Calculated properties

r2SCAN run on YRu2Ge3 [Cmcm], 99Ru Mössbauer spectrum finished: mean isomer shift against Ru metal = -0.45 mm/s
r2SCAN run on YHf4Ru5 [P4/mmm], 99Ru Mössbauer spectrum finished: mean isomer shift against Ru metal = -0.11 mm/s
r2SCAN run on V6Ru5Rh [C2/m], 99Ru Mössbauer spectrum finished: mean isomer shift against Ru metal = 0.10 mm/s
r2SCAN run on Ta4Ru5Al [P4/mmm], 99Ru Mössbauer spectrum finished: mean isomer shift against Ru metal = -0.09 mm/s
r2SCAN run on MgZr2Ru5Si2 [P4/mbm], 99Ru Mössbauer spectrum finished: mean isomer shift against Ru metal = -0.33 mm/s
r2SCAN run on NiRu3Al4 [Pmmm], 99Ru Mössbauer spectrum finished: mean isomer shift against Ru metal = -0.40 mm/s
r2SCAN run on Nb5CrRu10B4 [P4/m], 99Ru Mössbauer spectrum finished: mean isomer shift against Ru metal = -0.10 mm/s
r2SCAN run on Sc6Ru5 [Immm], 99Ru Mössbauer spectrum finished: mean isomer shift against Ru metal = -0.04 mm/s
r2SCAN run on Ru4Al3Ge [Pmmm], 99Ru Mössbauer spectrum finished: mean isomer shift against Ru metal = -0.46 mm/s
r2SCAN run on Hf4NbRu5 [P4/mmm], 99Ru Mössbauer spectrum finished: mean isomer shift against Ru metal = -0.08 mm/s
r2SCAN run on Yb2Ru3RhSi4 [P-4m2], 99Ru Mössbauer spectrum finished: mean isomer shift against Ru metal = -0.29 mm/s
r2SCAN run on FeRu5 [Amm2], 99Ru Mössbauer spectrum finished: mean isomer shift against Ru metal = 0.04 mm/s
r2SCAN run on TiRu6Ga5 [Cmmm], 99Ru Mössbauer spectrum finished: mean isomer shift against Ru metal = -0.51 mm/s
r2SCAN run on Sc6Ru5Al7 [P63/mcm], 99Ru Mössbauer spectrum finished: mean isomer shift against Ru metal = -0.09 mm/s
r2SCAN run on TaRu5Ga4 [P4/mmm], 99Ru Mössbauer spectrum finished: mean isomer shift against Ru metal = -0.48 mm/s
r2SCAN run on HfTi3Ru4 [Pmmm], 99Ru Mössbauer spectrum finished: mean isomer shift against Ru metal = -0.01 mm/s
r2SCAN run on HfZr4Ru5 [P4/mmm], 99Ru Mössbauer spectrum finished: mean isomer shift against Ru metal = -0.06 mm/s
r²SCAN+rVV10 run on Rb8Ru3O8 [C2/m], 99Ru Mössbauer spectrum finished: mean isomer shift against Ru metal = 0.37 mm/s
r2SCAN run on Nb3MnRu4 [Pmmm], 99Ru Mössbauer spectrum finished: mean isomer shift against Ru metal = -0.04 mm/s
r2SCAN run on La2Ru3Ga9 [Cmcm], 99Ru Mössbauer spectrum finished: mean isomer shift against Ru metal = -0.46 mm/s
r2SCAN run on MnRu3Al4 [I4/mmm], 99Ru Mössbauer spectrum finished: mean isomer shift against Ru metal = -0.39 mm/s
r2SCAN run on Ru5Al4Si [P4/mmm], 99Ru Mössbauer spectrum finished: mean isomer shift against Ru metal = -0.39 mm/s
r2SCAN run on Hf3NbRu4 [Pmmm], 99Ru Mössbauer spectrum finished: mean isomer shift against Ru metal = -0.07 mm/s
r2SCAN run on Zr6Ru5Zn [Immm], 99Ru Mössbauer spectrum finished: mean isomer shift against Ru metal = 0.00 mm/s